Task: estimate the GFN1-xTB (tight binding) result for neutral interstitial O (O_i) in trigonal CSi2 in P3m1, #156 (supercell of 24 atoms) (remark: doubtful: the cells may differ in a second way, such as a distortion that only some of them made, so their differences needn't come from the stated change).
Answer: density of states within about 0.4 eV of the Fermi level 0.171 states/eV per atom